Computed values

Q: What does DFT (LDA) give for ZrTiSnS6 in P3m1, no. 156?
A: The m_h* (harmonic average over directions) is 0.816 m_0.

Q: What does DFT (LDA) give for Ca2YS3 in P-3m1, no. 164 (+3% [0001] uniaxial strain, lateral dimensions fixed)?
A: The density of states within about 0.2 eV of the Fermi energy is 0.208 states/eV per atom, the strain energy per atom is 7.543 meV atom⁻¹ and the uniaxial stress (tension positive) is 3.771 GPa.